[HSE06 hybrid DFT] Sc2PdSi2, slab cut parallel to the (100) plane, about 13 Å thick (on the ordered crystal's own axes), with Mg for the outermost Sc: theoretical band gap = 0.0 eV
[HSE06 hybrid DFT] Rh5In6 (space group Immm), (001) surface, 6.8 Å film: average DOS within approximately ±0.2 eV of the Fermi level = 0.360 states/eV per atom